Simulation summary

1. uncovered (111) face of platinum, surface Pt atom (bonded to 9 Pt, and to W of the adsorbate; 0.3 Å above the adsorbate-free surface's top heavy atom) beside the adsorbed product of the step WF6 → WF5* + F*, θ = 0.94 nm⁻²: r2SCAN ΔSCF on r2SCAN+rVV10 geometries (remark: its lab check passed, but had no case like this; the program warned about the relaxation's electronic state; the product may have lower forms) Pt 4f7/2 binding energy (referenced to the Fermi level, calibrated to one measured line) 71.84 eV, ΔEB(Pt 4f7/2) relative to the substrate line 0.78 eV, initial-state Pt 4f7/2 chemical shift referenced to the substrate signal 0.22 eV, ΔBE_final(Pt 4f7/2) vs. substrate peak 0.56 eV